1. hydrogen-passivated Si(100)-2×1 surface with one hydrogen atom on each dimer atom, etch step (*O)2(*SiH)SiF + HF(g) → (*O)(*SiH)SiF2 + *OH (HF breaking the Si-O back bond; O inserted in two of its back bonds), 1.18 nm² cell: r²SCAN+rVV10 (remark: not checked against measurements) adsorption energy before reaction (negative if bound) -0.41 eV, reaction energy (from the separated reactants to the product) -0.62 eV